Simulation summary

formula, case, functional, d(La–O_ligand) [Å], bond length from La to the ligand's OH [Å], bond distance between lanthanum and the hydroxyl oxygen [Å], d_min(La–OH2) [Å], maximum La–O(water) bond length [Å]
aqueous species La(HO2)(OH)(H2O)6⁺, "distorted capped square antiprismatic, singlet, ligand bound by 1 O and 1 OH, protonated at coordinated O; ligand, in any protonation state: peroxide", B3LYP-D4/C-PCM with no outer waters, 2.486, 2.668, 2.433, 2.660, 2.792